{"formula": "luzonite Ga3AlAs4", "sg": "P-43m", "case": "Rh on Ga's site, an ordered alloy, with the pure elements as reservoirs", "xc": "r2SCAN with HSE06 band edges", "remark": "not checked against measurements", "formation energy for EF in the middle of the band gap [eV]": 1.99, "equilibrium charge state for a mid-gap Fermi level [e]": 0.00}